We ran DFT-r2SCAN on trigonal KAu3S2 in P-3m1, #164 (element: K) and found that its r2SCAN ω_min over optical modes at Γ and cell-doubling modes is 13 cm-1.